{"formula": "the reaction Mo(N(CH3)2)4(NH2)* → Mo(HN(CH3)2)(N(CH3)2)3(NH)* on Mo/N-terminated β-Mo2N(001)", "xc": "harmonic transition-state theory on optB88-vdW//rev-vdW-DF2", "remark": "the same calculation in rev-vdW-DF2 missed its lab check on barriers", "lg(k_fwd/s⁻¹) at 200 °C": 0.4, "lg(k_fwd/s⁻¹) at 300 °C": 2.5, "lg(k_fwd/s⁻¹) at 400 °C": 4.0, "decadic logarithm of the backward rate coefficient in s⁻¹ at 300 °C": -0.2}
{"formula": "amorphous InGaZnO4 (cooled at 270 K/ps)", "case": "O atom (bonded to 2 In and 1 Ga at 1.83 to 2.16 Å), defect-free, quenched sample 2", "xc": "DFT (r2SCAN)", "remark": "such values missed their lab check; a learned potential made the glass", "¹⁷O QCC (C_Q) [MHz]": 3.93, "EFG asymmetry parameter η": 0.31}
{"formula": "amorphous SiO2 with 4.1 Si-CH3 per nm²", "case": "intact adsorbed HfI4, coverage 0.69 per nm²", "xc": "r2SCAN on r2SCAN+rVV10 geometries", "remark": "one small patch, and a learned potential made the glass; at best metastable, as a reacted form is lower", "vacuum-level shift upon adsorption (vs. the adsorbate-free surface) [eV]": 1.13}
{"formula": "amorphous Al2O3 film surface with an areal OH density of 7.2/nm²", "case": "reaction O-H* + Mo(NtBu)2(NMe2)2 → O-Mo(NtBu)2(NMe2)* + HNMe2 (Mo(NtBu)2(NMe2)2 = bis(tert-butylimido)bis(dimethylamido)molybdenum) at a full inhibitor layer of aniline (bound by aniline + OH* → C6H6N* + H2O; 4.5 per nm²), 1.11 nm² periodic slab, gas held at 10 Pa", "xc": "transition-state theory on rev-vdW-DF2//r2SCAN+rVV10", "remark": "not checked against measurements; a surface atom is drawn up, over an unknown barrier; crowded by its periodic images; from a constrained structure, not a true saddle; one patch of a glass that a learned potential made; the final products' energy is unknown; the slab has a lower form; with estimated vibrations", "log10(net TOF / s⁻¹) at 150 °C, without competing reactions": -127.1, "log10(net TOF / s⁻¹) at 250 °C, without competing reactions": -103.9, "log10(net TOF / s⁻¹) at 350 °C, without competing reactions": -88.1}
{"formula": "the aqueous equilibrium [Zn(C3H4N2)(H2O)5]²⁺ ⇌ [Zn(C3H4N2)(OH)(H2O)3]⁺ + H2O + H⁺", "case": "ligand, in any protonation state: imidazole", "xc": "PBE0-D3(BJ)/SMD//B3LYP-D4 with no outer waters and a literature proton hydration energy", "remark": "the same calculation in ωB97M-V/SMD missed its lab check; the method's mean absolute error on like measurements is 4.1 log units", "pKa value at 25 °C": 8.2}
{"formula": "gaseous WHCl2", "case": "name: dichlorohydridotungsten", "xc": "B2GP-PLYP-D3(BJ)//ωB97X-D3(BJ)", "remark": "not checked against measurements", "vertical ionisation energy (VIE) [eV]": 8.30, "IE_ad [eV]": 8.03, "EA_vert [eV]": 1.34, "AEA [eV]": 1.71, "VDE (anion) [eV]": 2.17}
{"formula": "bare Ru(0001)", "case": "MoCl5 adsorbed on a full inhibitor layer of acetic acid (bound by AcOH → C2H3O2* + ½ H2; 7.6 per nm²), 1.57 nm² cell", "xc": "optB88-vdW//r2SCAN+rVV10", "remark": "not checked against measurements; the adsorbed precursor is ionized, so this holds only at about one per cell", "molecular E_ads, negative for exothermic adsorption [eV]": -1.56}
{"formula": "monoclinic HfO2(010) between TiN(001) electrodes with 3.7 more O per nm²", "case": "O atom (bonded to 1 Ti at 1.94 Å and 2 Hf at 2.02 to 2.29 Å; 5.2 Å from the defect's centre; 2.0 Å into the monoclinic HfO2(010) from the electrode's outer plane) at an O vacancy (4.3 Å into the monoclinic HfO2(010) from the electrode's outer plane) in a stack", "xc": "PBEsol ΔSCF on r2SCAN geometries", "remark": "atoms' shifts narrowly missed their lab check; one small model of the interface; includes a wider rearrangement of the stack", "O 1s core-level shift (CLS) referenced to the same atom in the defect-free cell [eV]": 0.40, "contribution of initial-state effects to the oxygen 1s XPS shift compared with the same atom without the defect [eV]": 0.25, "O 1s chemical shift due to final-state effects, relative to the same atom in the defect-free system [eV]": 0.15}
{"formula": "antipolar o-Hf0.5Zr0.5O2 (100) film (Pbca, freestanding, 6 cation layers thick)", "case": "Miller indices referred to a 10.0 × 5.2 × 5.1 Å cell, alternating Hf and Zr planes, clean surface", "xc": "one-shot HSE06 on r2SCAN+rVV10 orbitals and geometries", "remark": "not checked against measurements; the k-mesh can miss a band edge", "ionization energy averaged over both surfaces [eV]": 8.15, "E_ea averaged over the two sides [eV]": 2.79, "theoretical energy band gap (counting any surface states) [eV]": 5.35}
{"formula": "a Si dangling bond (backed by one Ge, one O and one Si) near the interface of SiO2 on Si0.5Ge0.5(001) strained to Si", "case": "0.7 Å into the Si0.5Ge0.5 from interface 2, total charge +1, reaction: Si-H → bare Si + H in a nearby bond", "xc": "DFT (r2SCAN)", "remark": "one path at one site in one model; the same calculation in HSE06 missed its lab check", "energy of the transition state relative to the neutral passivated site alone and a hole at the valence edge of Si0.5Ge0.5 [eV]": 2.82}
{"formula": "ZrO2 (zirconia)", "sg": "#29", "case": "zirconium-site vanadium", "xc": "r2SCAN with HSE06 band edges", "remark": "less sure for a partly filled d or f shell; the host's gap may be too narrow; this method missed its lab check", "(+/0) level relative to the valence band maximum [eV]": 2.24, "(+/0) level's depth below the conduction band minimum [eV]": 3.26, "(0/-) level relative to the valence band maximum [eV]": 2.79, "(0/-) level's depth below the conduction band minimum [eV]": 2.71, "(-/2-) level relative to the valence band maximum [eV]": 4.38, "(-/2-) level's depth below the conduction band minimum [eV]": 1.12}
{"formula": "gas-phase reaction AsH2(OMe) → AsH3 + HCHO", "xc": "CCSD(T)//PBE0-D3(BJ)", "remark": "not checked against measurements", "298 K reaction enthalpy [kJ/mol]": 57.9}
{"formula": "wurtzite gallium nitride", "sg": "#186", "case": "Na_i defect", "xc": "DD-RSH-CAM", "remark": "a lower state may be missing; this method missed its lab check", "highest stable defect charge state [e]": 1, "lowest charge state that is stable [e]": 0.00}
{"formula": "clean W(110)", "case": "Cl atom (in Cl2HSi; bonded to Si, and to W of the surface) of reacted SiHCl3 (split into Cl2HSi (on W) and Cl (on W)), at a coverage of 0.88/nm²", "xc": "r2SCAN ΔSCF on r2SCAN+rVV10 geometries", "remark": "its lab check passed, but had no case like this; other products may be lower", "Cl 2p3/2 BE (vs. E_F, one-point calibration to experiment) [eV]": 198.70}
{"formula": "one Ni atom on a free-standing 1H-MoS2 sheet with an O impurity on one S site of the upper surface", "case": "deposited from above, final relaxed position", "xc": "r2SCAN+rVV10", "remark": "this method missed its lab check", "vertical displacement from the sheet midplane, upward positive [Å]": 2.36}
{"formula": "unsupported 6-cation-layer HfO2 (110) slab cleaved from the tetragonal P42/nmc phase", "case": "3.6 × 3.6 × 5.2 Å cell setting, 2×1 lateral supercell, adsorbate-free, no symmetry breaking allowed", "xc": "r2SCAN on r2SCAN+rVV10 geometries", "remark": "not checked against measurements; keeps its phase only while its symmetry is held", "specific surface energy (mean of both faces) [J m-2]": 2.00, "relative energy ΔE referenced to monoclinic P21/c bulk [meV per cation]": 688.4, "magnitude of the vacuum-level offset between the two faces [eV]": 0.00}
{"formula": "Si(100)-(2×1) with two Cl atoms per dimer, one at each end", "case": "C atom (in CH3; bonded to 3 H, and to Si of the surface) of reacted AlMe2Cl (split into CH3AlCl2 (with Cl from the slab, with no bond to the surface) and CH3 (on Si)), at a coverage of 0.85/nm²", "xc": "HSE06 ΔSCF on r2SCAN+rVV10 geometries", "remark": "not checked against measurements; other products may be lower", "C 1s binding energy shift relative to C bonded to 3 H and Al in gas-phase AlMe2Cl [eV]": -0.44}
{"formula": "an extra Li atom in amorphous Ta50Si20N30", "case": "relaxed from the largest voids, mean over sites", "xc": "RPBE on r2SCAN geometries", "remark": "not checked against measurements; a learned potential made the glass", "solution energy referenced to bulk Li [eV]": 0.03}
{"formula": "one Sn atom on free-standing graphene with a four-atom hole (one C and its three neighbours)", "xc": "rev-vdW-DF2 on r2SCAN+rVV10 geometries", "remark": "the same calculation in r2SCAN+rVV10 missed its lab check", "E_b at the lowest-energy site, relative to the free atom (positive = bound) [eV]": 2.12, "energy at the global minimum site vs. adatom on the pristine sheet [eV]": -1.65}
{"formula": "the gas-phase dissociative electron attachment e⁻ + AlMe(NiPr2) → AlMe + NiPr2⁻", "xc": "PBE0-D3(BJ)//ωB97X-D3(BJ)", "remark": "not checked against measurements", "minimum energy thermochemically required for the reaction at 0 K [eV]": 1.71}
{"formula": "clean W(110) vs. a-Si3N4, σ(NH2) = 4.3 nm⁻², σ(NH) = 4.3 nm⁻²", "case": "initial uptake of MoCl5 after the inhibitor (dimethylamino)trimethylsilane (100 Pa; a full layer wherever it stays), precursor pressure of 10 Pa", "xc": "transition-state theory on rev-vdW-DF2//r2SCAN+rVV10 (no better than guessing on published processes)", "remark": "this method missed its lab check on sticking probabilities; first steps on ideal surfaces, not a film's selectivity; one patch of a glass that a learned potential made; the limits are for a further step that takes 1 s or no time; the slab has a lower form; this approach missed its lab check on selectivity; uptake on Si3N4 may be too high; uptake on W(110) may be too high", "lower limit of log_10[R_uptake(W(110))/R_uptake(Si3N4)] at 550 °C": 0.4, "upper bound on log10 of the uptake-rate ratio, W(110) to Si3N4, at 550 °C": 1.4}
{"formula": "ZnO:Si (P6₃mc) with [Si] = 8.8×10²⁰ cm⁻³ (2.08% of Zn sites)", "case": "periodically repeated neutral dopants, lattice constants fixed at the undoped r2SCAN values, no SOC", "xc": "DFT (r2SCAN)", "remark": "not checked against measurements", "Fermi velocity relative to that of the undoped band, corrected for supercell zone folding": 0.99, "Bloch character of the unfolded band at the Fermi energy [%]": 97, "contribution of silicon orbitals to the band on the Fermi surface (FS) [%]": 0.5, "site-projected band weight at the Fermi surface (replaced atom, before doping) [%]": 0.9}
{"formula": "C54 TiSi2 with C substituted on Si sites at the (011) twin boundary", "case": "areal solute density 1/1.13 nm⁻², indices referred to a cell with a < b < c", "xc": "DFT (r2SCAN)", "remark": "not checked against measurements; the fracture surfaces are metastable", "change in Griffith work of interfacial separation per solute atom (Rice-Wang, negative if embrittling), solute at the energetically preferred site on either fracture surface [eV]": -2.06, "Δ(2γ_int), solute at its most stable site on either fracture surface [J m-2]": -0.29, "fracture-surface segregation energy, lowest over the sites of both surfaces, relative to substitutional solute in bulk TiSi2 (negative = attractive) [eV]": -2.59}
{"formula": "surface step NH2* + O* → NH* + OH* on the Co/Si-terminated (110) face of CoSi2", "xc": "RPBE//rev-vdW-DF2", "E_act vs. separately adsorbed reactants [eV]": 0.77}